According to r²SCAN+U, Co3MnF12 in C2/c has a net magnetic moment μ of 0.00 Bohr magnetons per atom. At the r²SCAN level, cubic Hf₄Ni₅Sn₄ in P-43m, no. 215 shows a formation enthalpy of -0.58 eV per atom. According to r²SCAN, a (201) slab of tetragonal KNaO₆Tc₂ in P4/mmm, no. 123 has an E_vac − E_F of 3.91 eV. According to PBEsol, Ta2ReC2 in I4/mmm has a density ρ of 16.05 g/cm³, an energy above the convex hull of competing phases of 120 meV/atom and an electronic density of states at the Fermi level N(E_F) of 0.57 per eV per atom. At the HSE06 level, nitrate of potash phase II shows a calculated energy gap of 4.96 eV. According to r²SCAN, hexagonal OsSi₂Ta₃Zr₃ in P-62m, no. 189 has a volume of 18.3 A^3/atom. At the r²SCAN level, Hf7Si in P21/m shows a largest site-resolved magnetic moment of 0.24 μ_B, a μ_0M of 0.00 T, a Fermi-level spin polarization magnitude of 0.00 % and an energy by which FM order is favored over the best competing order of -18 meV per magnetic atom. According to r²SCAN, monoclinic CrMg₂N₄Ti in C2/m, no. 12 has a calculated energy gap of 0.00 eV. According to r²SCAN+rVV10, Ni2GeTe5 in R-3m has a formation enthalpy of -0.18 eV per atom. At the r²SCAN+DMFT at 600 K with a fixed double counting level, Ti3VRu4Os4Ge4 in P-43m (double counting: fixed, bands: r2scan, kelvin: 600) shows a spectral weight on magnetic ions normalised to the total at the poorer edge of the DMFT energy gap, assigned 0 if there is no gap or a broad band sets it of 0.00 %. At the r²SCAN+U level, Na2Mn3SiO6 in P-31m shows an energy gain of the lowest magnetic state found (collinear or noncollinear) over the trial's own order of 32.5 meV per magnetic atom, an energy gain of noncollinear order at fixed geometry of 37.2 meV per magnetic atom, a spin-spin angle θ_ij of the nearest noncollinear pair of 120 °, an energy gain of noncollinear order over the lowest collinear state of 29.5 meV per magnetic atom, a stabilisation energy of non-coplanar magnetic order with respect to the lowest-energy planar or collinear order of 0.0 meV per magnetic atom and a stabilisation of the most favourable collinear or non-collinear magnetic structure with respect to FM of 289 meV per magnetic atom. At the r²SCAN+rVV10 level, CdI2-type silicon(IV) sulfide shows a bulk modulus K of 46 GPa. At the r²SCAN+rVV10 level, orthorhombic La₃MoS₆ in Pmc2₁, no. 26 shows a formation enthalpy of -2.09 eV per atom. According to r²SCAN, orthorhombic Ba₃O₃Sr in Pmmn, no. 59 has a largest site-resolved magnetic moment of 0.06 μ_B, a μ_0M of 0.00 T and an energy by which FM order is favored over the best competing order of 76 meV per magnetic atom. At the r²SCAN+U level, cubic Fe₇K₅O₁₃ in F23, no. 196 shows a largest site-resolved magnetic moment of 3.69 μ_B, a μ_0M of 0.13 T and an energy by which FM order is favored over the best competing order of -257 meV per magnetic atom. According to r²SCAN, hexagonal titanium silicocarbide in P6₃/mmc, no. 194 has a formation enthalpy of -0.93 eV per atom.